Computed values

## Fe2Pd5 (P-1), Al replacing Fe (Al_Fe), 1-in-8 replacement
HSE06 results
remark: doubtful: the cells may be in different spin or electronic states, so their differences needn't come from the stated change
electronic DOS in a window of about ±0.4 eV centered on the Fermi energy: 0.328 states/eV per atom
spin polarisation near the Fermi level: -35.01 %
net spin magnetization integrated over the cell: 28.37 Bohr magnetons
maximum site-projected spin moment: 3.665 Bohr magnetons

## VMoPt12Pd2 (I4/mmm)
r²SCAN results
electronic DOS in a window of about ±0.4 eV centered on the Fermi energy: 1.015 states/eV per atom
ΔE_mix vs. P4/mmm VPt6Pd and P4/mmm MoPt6Pd: -0.592 meV per atom